Computed values

RbAgSb2S4 [C2, monoclinic] by DFT (r2SCAN) -> average Ag-site bond length (6 nearest neighbors) 3.102 angstrom
AgMnO2 [P2/c, monoclinic] by DFT (PBEsol) -> average Ag-site bond length (6 nearest neighbors) 2.703 angstrom